Calculated properties

| crystal | space group | case | functional | calculated E_g (direct) [eV] |
|---|---|---|---|---|
| Ag2CdZn3Ga2S8 | P1 | at 4 GPa | revPBE0 | 3.637 |